Computed values

| Formula | Space group | System | Theory | Remark | Result | observed |
|---|---|---|---|---|---|---|
| CaFeBiHfO6 | R3 | - | HSE06 | not the ground state | magnetic moment per atom 0.50 μ_B/atom | - |
| CaYAg2Ge2 | P-3m1 | - | PBEsol | - | formation energy -0.57 eV atom⁻¹ | - |
| Pt4Mg3In5 | P-43m | - | r2SCAN | - | maximum zone-centre phonon frequency ω_max of the modelled cell 236.3 1/cm | - |
| Ga3AlPAs3 | Pmm2 | +1.5% uniaxial strain along [010], other dimensions held | PET-OMat-S (machine-learned potential) | - | E_strain 2.012 meV atom⁻¹; uniaxial normal stress (compression negative) 1.834 GPa | - |
| CsCl-type MgLa | - | - | HSE03 | - | theoretical Eg 0.00 eV | band gap = 0 eV (a metal, no gap) |
| RhAsSe | P213 | at 10 GPa | HSE12s | without LO-TO splitting | maximum zone-center phonon frequency (no LO-TO splitting) 323 1/cm | - |
| TiPtAg | I4mm | - | SCAN+rVV10 | - | DOS within ~0.2 eV of EF 0.422 states/eV per atom; average vF 4.086 10⁵ m/s | - |
| CsScSeTe | R3m | - | r2SCAN | - | formation energy -1.64 eV atom⁻¹ | - |